First-principles data

crystal	system	theory	remark	Fermi level position with respect to the VBM for 10×10¹³ holes/cm² [meV]	Fermi level position with respect to the VBM for 3×10¹³ holes/cm² [meV]	Fermi level position with respect to the VBM for 1×10¹³ holes/cm² [meV]	E<sub>F</sub> relative to the CBM (n<sub>s</sub> = 1×10¹³ cm⁻²) [meV]	E<sub>F</sub> relative to the CBM (n<sub>s</sub> = 3×10¹³ cm⁻²) [meV]
SnS-type monolayer of GeSe in its polar form	doped by two symmetric gates, carriers at 300 K, atoms held fixed	DFT-LDA	not checked against measurements; rough if the carriers fill a light pocket	-474	-230	-140	34	114
an α-In2Se3-type monolayer of In2Se3 in its polar form	the polar form is taken with its fourfold metal below and sixfold above, doped by two symmetric gates, carriers at 300 K, atoms held fixed	r²SCAN+rVV10	not checked against measurements; rough if the carriers fill a light pocket	-38	11	44	102	300